Simulation summary

r2SCAN gives CuAu-ordered copper aluminum disulfide an a of 3.707 angstrom, a c-axis lattice parameter of 5.322 angstrom, a theoretical density of 3.512 g/cm3 and an average nearest-neighbour interatomic distance of 2.276 angstrom. As measured, CuAlS2 (chalcopyrite, I-42d) has a density of 3.47 g/cm³.